Simulation summary

Within r2SCAN, BiSc3S6 in P21/m is found to have a m_e* (DOS) of 1.9 m_0, an effective density of states in the conduction band at 300 K of 6.7e+19 cm⁻³, an energy separation between the two lowest conduction bands of 0.12 eV, a m_h* of 0.98 m_0, a m*_DOS,h of 1.5 m_0 and an effective DOS N_v (T = 300 K) of 4.6e+19 cm⁻³.
Within r2SCAN, Sr₂ZnInO₅ in Cmc2₁ is found to have a m_e* (DOS) of 3.0 m_0, an effective density of states in the conduction band at 300 K of 1.3e+20 cm⁻³, an energy of the next same-spin conduction band above the lowest conduction band of 0.00 eV, a separation between E_c↑ and E_c↓ of 2.37 eV, a m_h* of 2.5 m_0 and a m*_DOS,h of 2.1 m_0.
KPb2AcCl8 in Pmmm was studied in r2SCAN+rVV10, where its m_e* (DOS) equals 0.51 m_0, its effective density of states in the conduction band at 300 K equals 9.2e+18 cm⁻³, its energy separation between the two lowest conduction bands equals 1.23 eV, its m_h* equals 1.7 m_0, its m*_DOS,h equals 2.3 m_0 and its effective DOS N_v (T = 300 K) equals 8.8e+19 cm⁻³.
RbTlW2O8 in P-3m1 was studied in r2SCAN, where its m_e* (DOS) equals 6.2 m_0, its effective density of states in the conduction band at 300 K equals 3.9e+20 cm⁻³, its energy separation between the two lowest conduction bands equals 1.75 eV, its m_h* equals 4.5 m_0, its m*_DOS,h equals 13 m_0 and its effective DOS N_v (T = 300 K) equals 1.2e+21 cm⁻³.
Within r2SCAN+rVV10, C₇H₇IN₂O₃ in P1̄ is found to have a m_e* (DOS) of 6.1 m_0, an effective density of states in the conduction band at 300 K of 3.7e+20 cm⁻³, an energy separation between the two lowest conduction bands of 0.11 eV, a m_h* of 3.7 m_0, a m*_DOS,h of 5.6 m_0 and an effective DOS N_v (T = 300 K) of 3.3e+20 cm⁻³.
SrNb(PO4)2 in C2/m was studied in r2SCAN, where its m_e* (DOS) equals 4.7 m_0, its effective density of states in the conduction band at 300 K equals 2.5e+20 cm⁻³, its energy of the next same-spin conduction band above the lowest conduction band equals 0.15 eV, its m_h* equals 17 m_0, its m*_DOS,h equals 16 m_0 and its effective DOS N_v (T = 300 K) equals 1.7e+21 cm⁻³.
KF₄ in P4/mbm was studied in r2SCAN, where its m_e* (DOS) equals 2.5 m_0, its effective density of states in the conduction band at 300 K equals 9.6e+19 cm⁻³, its energy separation between the two lowest conduction bands equals 0.00 eV, its m_h* equals 7.5 m_0, its m*_DOS,h equals 10 m_0 and its effective DOS N_v (T = 300 K) equals 8.2e+20 cm⁻³.
Mn₅SnO₈ in P1 was studied in r2SCAN+U, where its m_e* (DOS) equals 0.68 m_0, its effective density of states in the conduction band at 300 K equals 1.4e+19 cm⁻³, its energy of the next same-spin conduction band above the lowest conduction band equals 0.30 eV, its separation between E_c↑ and E_c↓ equals 0.00 eV, its m_h* equals 3.4 m_0 and its m*_DOS,h equals 7.8 m_0.
Within r2SCAN+rVV10, CaAg6Cl8 in P-3 is found to have a m_e* (DOS) of 0.34 m_0, an effective density of states in the conduction band at 300 K of 5e+18 cm⁻³, an energy separation between the two lowest conduction bands of 1.74 eV, a m_h* of 3.5 m_0, a m*_DOS,h of 7.3 m_0 and an effective DOS N_v (T = 300 K) of 5e+20 cm⁻³.
Within r2SCAN+rVV10, C₁₇H₁₂Cl₂N₂O₂Pb in P1̄ is found to have a m_e* (DOS) of 7.2 m_0, an effective density of states in the conduction band at 300 K of 4.9e+20 cm⁻³, an energy separation between the two lowest conduction bands of 0.05 eV, a m_h* of 7.5 m_0, a m*_DOS,h of 5.6 m_0 and an effective DOS N_v (T = 300 K) of 3.3e+20 cm⁻³.
Within r2SCAN+rVV10, SrIn2Te2Se2 in Cccm is found to have a m_e* (DOS) of 1.2 m_0, an effective density of states in the conduction band at 300 K of 3.4e+19 cm⁻³, an energy separation between the two lowest conduction bands of 0.32 eV, a m_h* of 0.72 m_0, a m*_DOS,h of 1.2 m_0 and an effective DOS N_v (T = 300 K) of 3.2e+19 cm⁻³.
Within r2SCAN, CsNaPtH₆ in P312 is found to have a m_e* (DOS) of 3.2 m_0, an effective density of states in the conduction band at 300 K of 1.4e+20 cm⁻³, an energy separation between the two lowest conduction bands of 1.05 eV, a m_h* of 2.0 m_0, a m*_DOS,h of 2.8 m_0 and an effective DOS N_v (T = 300 K) of 1.2e+20 cm⁻³.
BaAg₂GeSe₄ in I222 was studied in r2SCAN+rVV10, where its m_e* (DOS) equals 0.44 m_0, its effective density of states in the conduction band at 300 K equals 7.3e+18 cm⁻³, its energy separation between the two lowest conduction bands equals 1.68 eV, its m_h* equals 0.38 m_0, its m*_DOS,h equals 0.38 m_0 and its effective DOS N_v (T = 300 K) equals 6e+18 cm⁻³.
PdSiS in Pca2₁ was studied in r2SCAN, where its m_e* (DOS) equals 0.52 m_0, its effective density of states in the conduction band at 300 K equals 9.3e+18 cm⁻³, its energy separation between the two lowest conduction bands equals 0.61 eV, its m_h* equals 0.43 m_0, its m*_DOS,h equals 1.2 m_0 and its effective DOS N_v (T = 300 K) equals 3.2e+19 cm⁻³.
Sn(NH₃)₂F₄ in P2₁/c was studied in r2SCAN+rVV10, where its m_e* (DOS) equals 0.56 m_0, its effective density of states in the conduction band at 300 K equals 1.1e+19 cm⁻³, its energy separation between the two lowest conduction bands equals 1.45 eV, its m_h* equals 5.2 m_0, its m*_DOS,h equals 8.7 m_0 and its effective DOS N_v (T = 300 K) equals 6.5e+20 cm⁻³.
Within r2SCAN, Sr₂ScPaO₆ in P2₁/c is found to have a m_e* (DOS) of 20 m_0, an effective density of states in the conduction band at 300 K of 2.2e+21 cm⁻³, an energy separation between the two lowest conduction bands of 0.00 eV, a m_h* of 2.2 m_0, a m*_DOS,h of 5.5 m_0 and an effective DOS N_v (T = 300 K) of 3.3e+20 cm⁻³.
Ca(H₂SO₄)₂(HSO₄)₂ in P1̄ was studied in r2SCAN+rVV10, where its m_e* (DOS) equals 0.56 m_0, its effective density of states in the conduction band at 300 K equals 1.1e+19 cm⁻³, its energy separation between the two lowest conduction bands equals 1.36 eV, its m_h* equals 9.7 m_0, its m*_DOS,h equals 12 m_0 and its effective DOS N_v (T = 300 K) equals 9.8e+20 cm⁻³.
Within r2SCAN+rVV10, C₅H₄ClNO in Fdd2 is found to have a m_e* (DOS) of 5.2 m_0, an effective density of states in the conduction band at 300 K of 2.9e+20 cm⁻³, an energy separation between the two lowest conduction bands of 0.00 eV, a m_h* of 19 m_0, a m*_DOS,h of 17 m_0 and an effective DOS N_v (T = 300 K) of 1.7e+21 cm⁻³.
Rb₂MnSnO₄ in I4̄ was studied in r2SCAN+U, where its m_e* (DOS) equals 0.40 m_0, its effective density of states in the conduction band at 300 K equals 6.4e+18 cm⁻³, its energy of the next same-spin conduction band above the lowest conduction band equals 1.69 eV, its m_h* equals 9.3 m_0, its m*_DOS,h equals 8.0 m_0 and its effective DOS N_v (T = 300 K) equals 5.7e+20 cm⁻³.
K₂MoF₅ in C2/c was studied in r2SCAN+U, where its m_e* (DOS) equals 1.2 m_0, its effective density of states in the conduction band at 300 K equals 3.4e+19 cm⁻³, its energy of the next same-spin conduction band above the lowest conduction band equals 0.13 eV, its m*_DOS,h equals 23 m_0, its effective DOS N_v (T = 300 K) equals 2.8e+21 cm⁻³ and its energy offset ΔE to the next same-spin valence band equals 0.27 eV.
Within r2SCAN+rVV10, LaAgMgTe₃ in P2₁/m is found to have a m_e* (DOS) of 0.62 m_0, an effective density of states in the conduction band at 300 K of 1.2e+19 cm⁻³, an energy separation between the two lowest conduction bands of 0.39 eV, a m_h* of 0.65 m_0, a m*_DOS,h of 0.78 m_0 and an effective DOS N_v (T = 300 K) of 1.7e+19 cm⁻³.
Within r2SCAN, LaTaN₃ in P2₁/c is found to have a m_e* (DOS) of 2.0 m_0, an effective density of states in the conduction band at 300 K of 6.9e+19 cm⁻³, an energy separation between the two lowest conduction bands of 0.34 eV, a m_h* of 1.0 m_0, a m*_DOS,h of 0.96 m_0 and an effective DOS N_v (T = 300 K) of 2.3e+19 cm⁻³.
RbLi₂CuSe₂ in I4/mmm was studied in r2SCAN+rVV10, where its m_e* (DOS) equals 0.41 m_0, its effective density of states in the conduction band at 300 K equals 6.7e+18 cm⁻³, its energy separation between the two lowest conduction bands equals 1.26 eV, its m_h* equals 1.1 m_0, its m*_DOS,h equals 2.2 m_0 and its effective DOS N_v (T = 300 K) equals 8.1e+19 cm⁻³.
Within r2SCAN+rVV10, C₂₈H₂₄N₆NiO₄S₄ in P1̄ is found to have a m_e* (DOS) of 7.1 m_0, an effective density of states in the conduction band at 300 K of 4.7e+20 cm⁻³, an energy separation between the two lowest conduction bands of 0.02 eV, a m_h* of 7.1 m_0, a m*_DOS,h of 9.0 m_0 and an effective DOS N_v (T = 300 K) of 6.7e+20 cm⁻³.
CdGeN2 in Pna21 was studied in r2SCAN, where its m_e* (DOS) equals 0.16 m_0, its effective density of states in the conduction band at 300 K equals 1.5e+18 cm⁻³, its energy separation between the two lowest conduction bands equals 2.95 eV, its m_h* equals 1.5 m_0, its m*_DOS,h equals 4.7 m_0 and its effective DOS N_v (T = 300 K) equals 2.6e+20 cm⁻³.
ZrF₄ (zirconium tetrafluoride) in P1̄ was studied in r2SCAN, where its m_e* (DOS) equals 1.9 m_0, its effective density of states in the conduction band at 300 K equals 6.8e+19 cm⁻³, its energy separation between the two lowest conduction bands equals 0.57 eV, its m_h* equals 3.4 m_0, its m*_DOS,h equals 9.3 m_0 and its effective DOS N_v (T = 300 K) equals 7.1e+20 cm⁻³.
Within r2SCAN+rVV10, Rb₂AgMgCl₅ in Cmc2₁ is found to have a m_e* (DOS) of 0.49 m_0, an effective density of states in the conduction band at 300 K of 8.5e+18 cm⁻³, an energy separation between the two lowest conduction bands of 0.70 eV, a m_h* of 4.9 m_0, a m*_DOS,h of 6.0 m_0 and an effective DOS N_v (T = 300 K) of 3.7e+20 cm⁻³.
Cs₂AgP in Cmcm was studied in r2SCAN+rVV10, where its m_e* (DOS) equals 0.70 m_0, its effective density of states in the conduction band at 300 K equals 1.5e+19 cm⁻³, its energy separation between the two lowest conduction bands equals 0.57 eV, its m_h* equals 1.5 m_0, its m*_DOS,h equals 1.5 m_0 and its effective DOS N_v (T = 300 K) equals 4.4e+19 cm⁻³.
Within r2SCAN+rVV10, Bi₂Te₃ (bismuth telluride) in C2/m is found to have a m_e* (DOS) of 0.30 m_0, an effective density of states in the conduction band at 300 K of 4.2e+18 cm⁻³, an energy separation between the two lowest conduction bands of 0.85 eV, a m_h* of 0.40 m_0, a m*_DOS,h of 1.4 m_0 and an effective DOS N_v (T = 300 K) of 3.9e+19 cm⁻³. As measured, Bi2Te3 (R-3m) has a hole mass of 0.2 m_e (300 K).
CrPSe₃ in Pnma was studied in r2SCAN+rVV10, where its m_e* (DOS) equals 0.70 m_0, its effective density of states in the conduction band at 300 K equals 1.5e+19 cm⁻³, its energy of the next same-spin conduction band above the lowest conduction band equals 0.00 eV, its separation between E_c↑ and E_c↓ equals 0.04 eV, its m_h* equals 0.96 m_0 and its m*_DOS,h equals 0.89 m_0.
Within r2SCAN, NaNb3O8 in Ibam is found to have a m_e* (DOS) of 2.8 m_0, an effective density of states in the conduction band at 300 K of 1.2e+20 cm⁻³, an energy separation between the two lowest conduction bands of 0.72 eV, a m_h* of 1.7 m_0, a m*_DOS,h of 6.3 m_0 and an effective DOS N_v (T = 300 K) of 3.9e+20 cm⁻³.
Within r2SCAN, Sc₂CrTeO₈ in Cmmm is found to have a m_e* (DOS) of 7.0 m_0, an effective density of states in the conduction band at 300 K of 4.6e+20 cm⁻³, an energy of the next same-spin conduction band above the lowest conduction band of 1.47 eV, a m_h* of 13 m_0, a m*_DOS,h of 14 m_0 and an effective DOS N_v (T = 300 K) of 1.3e+21 cm⁻³.